Calculated properties

formula & case & method & shortest N–Ir bond length between adsorbate and surface [Å] & d_N–H of the adsorbed species [Å] \\
\hline
NH2 on CH2CHCH2-precovered Ir(111) (1.9 CH2CHCH2/nm²) & supercell area of 1.03 nm² & rev-vdW-DF2 & 2.10 & 1.02 \\